Simulation summary

r²SCAN predicts that CrP (Pnma) has a net moment of 0.00 μB/atom.